Computed values

SrPbPt₂F₁₂ (#166) was studied in HSE06, where its ΔH_mix relative to PbPtF₆ (R-3m) and SrPtF₆ (R-3m) equals 0.013 meV/atom.